N7 Nb1 Ti4 Zr2 [R-3m, rhombohedral], +1% biaxial strain parallel to (0001) by DFT (PBE) → theoretical band-gap energy 0.00 eV
O8 Ru3 Ti1 [P2/m, monoclinic], -1% biaxial strain parallel to (001) by DFT (PBEsol) → mean atomic volume 10.3 A^3/atom
Al6 Mg4 O12 S1 [I-43m, cubic] by PW91 → theoretical band-gap energy 4.09 eV
Cd5 S2 Se2 Te1 [I-4m2, tetragonal], -4.5% strain along [001], no Poisson relaxation by Stillinger-Weber (force field) → lowest optical-branch frequency at the BZ center (negative for an imaginary mode) 54.97 cm⁻¹